Calculated properties

Formula; Space group; Case; Theory; Magnetization M [μB per atom]
Zr4FeCu3; P4/mmm; (110) surface, 6.8 Å film; r2SCAN; 0.30